Calculations on Zr substituting for Rh at the Σ3 (112)[1-10] symmetric tilt grain boundary in CsCl-type RhAl (substituting on the most open Rh site, one solute atom per 0.87 nm²) with r2SCAN meta-GGA (remark: not checked against measurements) yield an energy change on moving the solute from a substitutional site in bulk RhAl to the segregation site of -1.39 eV.